| formula | system | method | remark | result |
|---|---|---|---|---|
| amorphous oxide with a metal composition of In:Ga:Zn = 3:1:2 | H atom (neighbours In at 1.89 Å (which has 4 O), In at 1.91 Å (5 O); nearest O at 2.33 and 2.35 Å) at an O vacancy with one H 3.6 Å away (charge 0; as H on metal; the missing O was bonded to 3 In and 1 Ga; the metals nearest to the vacant site are Zn at 1.7 Å, Ga at 1.8 Å, In at 2.5 Å, Zn at 2.9 Å and Zn at 3.5 Å) | HSE06 on r²SCAN geometries | a learned potential made the glass; this form is never the stable one in HSE06 | s-projected atomic spin population (PAW sphere) 0.005 electrons |
| the gas-phase dissociative electron attachment e⁻ + ScH(tBu)2 → ScH(tBu)⁻ + tBu | - | ωB97M-V//ωB97X-D3(BJ) | not checked against measurements; spin-contaminated | 0 K thermochemical threshold energy 1.97 eV |